Simulation summary

revTPSS predicts that trigonal WVCN (P3m1) (lattice parameters set to NbWCN values) has a density of states within about 0.2 eV of the Fermi level of 0.652 states/eV per atom.
PBEsol+DMFT predicts that orthorhombic ReTiV2S8 (Pmm2) (Pmm2 ordered phase, 57% dissimilar pairs) has a largest lasting moment of a d shell in the paramagnet of 0.652 μB, a largest instantaneous moment of a d shell of 1.830 μB and a mass enhancement of the quasiparticles of 1.533.
r²SCAN gives tetragonal Pt6NiFe (I4/mmm) a volume of 14.4 Å³ per atom.
GGA-PBEsol gives hexagonal YBr3 (yttrium bromide) (P63/m) (lattice parameters set to CeBr3 values) a mean distance to the nearest neighbour of 2.957 Å and a mean distance from the Y site to its 9 nearest neighbours of 3.031 Å.